Task: estimate the DFT (PBE) result for Co2MoTi3 in Fmm2, no. 42.
Answer: distance from Mo to its farthest first-shell neighbor 3.204 Å

Q: What does DFT (PBEsol) give for MoSi6W2 in Fmmm, no. 69?
A: The distance from Mo to its farthest first-shell neighbor is 2.618 Å.

Q: What does DFT (PBE) give for Mo4V in Fmmm, no. 69?
A: The distance from Mo to its farthest first-shell neighbor is 3.157 Å.

Q: What does DFT (PBE) give for MoW in Cmmm, no. 65 (+2% biaxial strain in the (001) plane)?
A: The distance from Mo to its farthest first-shell neighbor is 2.805 Å and the ε_⊥ (normal to the (001) plane) is -1.759 %.

Q: What does r2SCAN meta-GGA give for MoN2W in Imm2, no. 44 (+2% uniaxial strain along [100])?
A: The distance from Mo to its farthest first-shell neighbor is 2.222 Å and the avg. transverse strain ε_T is -0.455 %.

Task: estimate the PBE+D3(BJ) result for MoS2Te6W3 in Pm, no. 6 (+2% biaxial strain in the (001) plane) (remark: doubtful).
Answer: distance from Mo to its farthest first-shell neighbor 2.842 Å

Task: estimate the DFT (PBE) result for W2MoO9 in Cmmm.
Answer: distance from Mo to its farthest first-shell neighbor 1.915 Å

Q: What does r2SCAN meta-GGA give for Ge2MoNbSi2 in Pm, no. 6 (-1.5% biaxial strain in the (001) plane)?
A: The distance from Mo to its farthest first-shell neighbor is 2.780 Å and the ε_⊥ (normal to the (001) plane) is 0.686 %.